Calculated properties

breaking of the Si-N bond of the SiN_x model cluster Si(OH)3-NHSiF3 by the HF/H3O⁺ pair in water, 3 extra explicit H2O, [preassociated etchant] = 1 M, associative mechanism by PBE0-D3(BJ)/SMD//B3LYP-D4 (remark: this method missed its lab check; the change with temperature is unreliable; ωB97M-V's Si-N barriers are far below those from measured etch rates) → log10 of the Eyring rate constant per bond (s⁻¹) at 80 °C and 1 M preassociated etchant 2.8
aqueous cleavage of the Si-O bond of Si(OH)2-O in the ring Si(OH)2O(Si(OH)2O)2 (a cluster model of strained SiO2) by acid hydrolysis with H3O⁺, plus 3 explicit H2O, etchant conc. 1 M, proceeding associatively by r²SCAN-D4/SMD//B3LYP-D4 (remark: this method missed its lab check; the change with temperature is unreliable; probably too high, as the hydronium must stay beside the bond) → log₁₀(k_TST/s⁻¹) per bond (80 °C, [etchant] = 1 M) -1.7, log₁₀(k_TST/s⁻¹) per bond (160 °C, [etchant] = 1 M) -1.0